DFT results

| Crystal | Symmetry | Case | Functional | Remark | Result |
|---|---|---|---|---|---|
| Sc3As2S | C2/m, No. 12 | - | GGA-PBEsol | - | DOS near EF (about ±0.4 eV) 0.313 states/eV per atom; G_VRH 64.97 GPa; Young's modulus (Voigt–Reuss–Hill average) 159.3 GPa; Poisson's ratio from the Hill-averaged bulk and shear moduli 0.226; longitudinal wave velocity of the polycrystalline aggregate 6.294 km/s; shear sound speed (polycrystalline) 3.743 km/s |
| TaNb7 | I4/mmm | (100) surface, 4.6 Å film | r2SCAN+SOC | doubtful: it includes the strain energy of another functional's geometry | surface energy σ 2.3 J m-2 |